Formula  Case  Method  Shortest nonbonded distance from adsorbate N to surface H [Å]  Largest change in N-N bond length on adsorption [Å]
N2 at the CH3-terminated Si(111) surface, one CH3 per topmost Si  molecularly adsorbed at 0.87 per nm²  r2SCAN+rVV10  2.89  0.001